- Ca2CdI6 (space group P-31m), sheet, 2 layers: r2SCAN+rVV10 ionization potential 6.96 eV
- Ni₄Al intermetallic (space group I4/m, No. 87), (0 0 1) facet, 5.3 Å slab: MVS computed E_gap 0.00 eV